Q: What does SCAN give for BeZnS2 [P-4m2]?
A: The electron effective mass is 0.40 m_0.

Q: What does GGA-PBEsol give for AlBNP [P3m1]?
A: The electron effective mass is 0.42 m_0.